First-principles data

Calculations on the Σ3 (11-1)/(-1-15)[1-10] asymmetric tilt grain boundary in rock-salt TaC with r2SCAN meta-GGA yield a shortest C-C distance of 1.52 Å, a shortest C-Ta distance of 2.01 Å and a shortest Ta-Ta distance of 2.90 Å.

Calculations on C [Fd-3m] (in shear on (111) along [1-10], other stresses relaxed) with r2SCAN meta-GGA yield a shortest C-C distance (among the unstrained crystal's neighbours, at the highest stress) of 1.46 Å and a longest C-C distance (among the unstrained crystal's neighbours, at the highest stress) of 1.67 Å.

Calculations on rock-salt HfC [Fm-3m] with rev-vdW-DF2 yield a shortest C-C distance of 3.277 Å, a shortest C-Hf distance of 2.317 Å and a shortest Hf-Hf distance of 3.277 Å.

With r2SCAN meta-GGA, we obtain for the Σ83 (735)[11-2] symmetric tilt grain boundary in rock-salt TiC a shortest C-C distance of 1.39 Å, a shortest C-Ti distance of 2.01 Å and a shortest Ti-Ti distance of 2.78 Å.

With r2SCAN meta-GGA, we obtain for the (32-53) twin boundary in WC-type WC a shortest C-C distance of 1.45 Å, a shortest C-W distance of 2.11 Å and a shortest W-W distance of 2.55 Å.